Calculated properties

- gaseous c-C4HF7, name: heptafluorocyclobutane: ωB97M-V//ωB97X-D3(BJ) C 2p-derived portion of the orbital hosting the additional electron in the greatly stretched negative ion 52 %, F 2p-derived portion of the orbital hosting the additional electron in the greatly stretched negative ion 37 %, share of the extra electron's orbital in the much stretched anion that lies outside the free atoms' occupied shells 5 %, root-mean-square radius of the extra electron's orbital in the much stretched anion 1.7 Å
- gaseous CH2FCF3, name: 1,1,1,2-tetrafluoroethane: ωB97M-V//ωB97X-D3(BJ) (remark: the ion is at best metastable) C 2p-derived portion of the orbital hosting the additional electron in the greatly stretched negative ion 64 %, F 2p-derived portion of the orbital hosting the additional electron in the greatly stretched negative ion 30 %, root-mean-square radius of the extra electron's orbital in the much stretched anion 1.6 Å
- gaseous C6H5Cl, name: chlorobenzene: ωB97M-V//ωB97X-D3(BJ) (remark: the ion is at best metastable) C 2p-derived portion of the orbital hosting the additional electron in the greatly stretched negative ion 49 %, Cl 3p-derived portion of the orbital hosting the additional electron in the greatly stretched negative ion 31 %, C 2s-derived portion of the orbital hosting the additional electron in the greatly stretched negative ion 12 %, root-mean-square radius of the extra electron's orbital in the much stretched anion 1.9 Å